Computed values

PbGe4O9 in P321 by r²SCAN => m* of holes parallel to the (001) plane 12 m_0, hole effective mass along the c axis 4.9 m_0
monoclinic Zr₅S₂ in No. 15 by r²SCAN => Vzz(S) 3.18 ×10²¹ V/m², (Vxx − Vyy)/Vzz at the S site 0.33, S quadrupolar coupling constant CQ (absolute value) 5.33 MHz, position of the highest-frequency peak in the sulfur NQR spectrum 2.71 MHz
hexagonal La₂Mg₆Ge₃ in No. 189 by r²SCAN => ⟨q_Bader⟩(La) 1.40 e, ⟨q_Bader⟩(Ge) -2.81 e
monoclinic RbHI₃ in No. 12 by r²SCAN+rVV10 => Vzz(Rb) 1.90 ×10²¹ V/m², (Vxx − Vyy)/Vzz at the Rb site 0.08, Rb quadrupolar coupling constant CQ (absolute value) 6.13 MHz, position of the highest-frequency peak in the rubidium NQR spectrum 3.07 MHz, Vzz(H) 0.96 ×10²¹ V/m², (Vxx − Vyy)/Vzz at the H site 0.03
YZr3Rh4 in R-3m by r²SCAN => formation enthalpy -0.83 eV/atom
monoclinic CrMo₂Te₆ in No. 12 by r²SCAN+rVV10 => chromium 3d density of states at the Fermi energy per eV per chromium atom 0.26, molybdenum 4d density of states at the Fermi energy per eV per molybdenum atom 0.34, tellurium 5s density of states at the Fermi energy per eV per tellurium atom 0.008, tellurium 5p density of states at the Fermi energy per eV per tellurium atom 0.29
cubic ScRh₂In in No. 225 by r²SCAN => scandium 3d density of states at the Fermi energy per eV per scandium atom 0.18, rhodium 4d density of states at the Fermi energy per eV per rhodium atom 0.12, indium 5s density of states at the Fermi energy per eV per indium atom 0.004, indium 5p density of states at the Fermi energy per eV per indium atom 0.18
tetragonal Ag₂BeSiTe₄ in No. 82 by r²SCAN+rVV10 => C16 -0.2 GPa
orthorhombic CaHfCu₁₀ in No. 47 by r²SCAN => imaginary part of the interband dielectric function at 3 eV 8.8, imaginary part of the interband dielectric function at 5 eV 5.6
hexagonal ScCo₂Ga₃ in No. 191 by r²SCAN => density of states at the Fermi energy 0.65 per eV per atom
cubic MgGaAl in No. 216 by r²SCAN => gallium 4s density of states at the Fermi energy per eV per gallium atom 0.030, gallium 4p density of states at the Fermi energy per eV per gallium atom 0.19, aluminum 3p density of states at the Fermi energy per eV per aluminum atom 0.12
monoclinic SrNb₂V₂O₁₁ in No. 8 by r²SCAN => K 74.2 GPa
monoclinic Mg₂AgAl₂ in No. 12 by r²SCAN (remark: metallic, and in good metals electrons carry most of the heat) => B/G ratio 2.71, speed of longitudinal sound waves 5.04 km s⁻¹, transverse wave speed cT 2.51 km s⁻¹, vm 2.81 km s⁻¹, θ_Debye 317 K, minimum lattice contribution to the thermal conductivity 0.80 W/(m·K)
tetragonal TlEuMo₂O₈ in No. 126 by r²SCAN => m* of holes parallel to the (001) plane 3.9 m_0, hole effective mass along the c axis 3.0 m_0
orthorhombic La₄BiAs₂ in No. 63 by r²SCAN+rVV10 => occupied Bi 6p band center relative to the Fermi level -2.32 eV, electron occupation of the 4s subshell per arsenic atom 1.4, occupied As 4s band center relative to the Fermi level -10.48 eV, electron occupation of the 4p subshell per arsenic atom 3.7, occupied As 4p band center relative to the Fermi level -2.62 eV
NaHgAlCl6 in C2 by HSE06 => calculated lowest direct bandgap 5.03 eV, bandgap calculated with spin–orbit coupling (SOC) 4.84 eV, calculated minimum direct band gap with spin-orbit coupling 5.02 eV